Computed values

Calculations on FeCoNiGa in F-43m, cubic with DFT-r2SCAN yield an absorption cross section per particle volume (C_abs/V) for a small sphere immersed in water, 400 to 700 nm of 15 μm²/μm³ and an absorption cross section per particle volume (C_abs/V) for a small sphere immersed in water, 700 to 1350 nm of 7.3 μm²/μm³.
Calculations on Sm3GaO6 in Cmc21, orthorhombic with DFT-r2SCAN (remark: 4f levels left out) yield a formation energy relative to the convex hull of 0.0 meV per atom and a crystal density of 7.19 g/cm3.
With r2SCAN+rVV10, we obtain for WMoTe2Se2 in P-3m1, trigonal an electron mass m* in the basal (ab) plane of 0.31 m_e.
With DFT-r2SCAN, we obtain for NiRh5Zn4 in P4/mmm, tetragonal (remark: metallic, and in good metals electrons carry most of the heat) a Pugh's ratio B/G of 2.47, a longitudinal sound velocity of 5.41 km s⁻¹, a v_t of 2.78 km s⁻¹, an average sound velocity of 3.11 km s⁻¹, a θ_D of 392 K and a minimal lattice thermal conductivity (k_min) of 1.1 W/(m·K).